First-principles data

Formula  Functional  Remark  Substitution energy (Al taken from solid Al, Si returned to solid Si) [eV]  Segregation energy (from the like site 4.2 Å deep, negative if this site is favored) [eV]
Al in place of one Si atom in the top plane of the Ru/Si-terminated CsCl-type RuSi(110) surface  BEEF-vdW on rescaled rev-vdW-DF2 geometries  the same calculation in rev-vdW-DF2 missed its lab check on pure metals  -0.31  0.17